formula; space group; system; theory; remark; result; experimental value
Te2SO9; Cmmm, #65; same cell size and shape as W2SO9; DFT-PBE; doubtful; DOS within ~0.4 eV of EF 0.243 states/eV per atom; -
ordered ZnSe0.5Te0.5; R3m, #160; -3% equibiaxial strain in (0001), other strain components zero; Stillinger-Weber (force field); without LO-TO splitting; top zone-centre optical mode 333 1/cm; -
Nb2AsP; Imm2; -; vdW-DF-C09; -; volume 17 A^3/atom; -
rutile SnO2; P42/mnm; -0.75% biaxial strain in the (110) plane; DFT-r2SCAN; without LO-TO splitting; top zone-centre optical mode 781 1/cm; unstrained SnO2 (rutile, P42/mnm): highest zone-centre phonon 782 cm⁻¹ (single crystal, B2g, Raman active)
InAlPSb; Pmm2, #25; -; PET-OMat-S (machine-learned potential); -; volume 22 A^3/atom; -
ScGaAl2N4; P3m1, #156; -; PET-MAD-S 1.6 (machine-learned potential); -; lowest optical-branch frequency at the BZ center (negative for an imaginary mode) 97.48 1/cm; -
cubic LaAlO3; -; -1.5% strain applied along the [111] axis; SevenNet-l3i5 (machine-learned potential); -; "energy relative to the unstrained structure 2.711 meV atom⁻¹; uniaxial normal stress (compression negative) -5.254 GPa"; -
A15 V3Ga; Pm-3n, #223; -; DFT-PBE; doubtful; net magnetic moment μ 0.0 μB/atom; -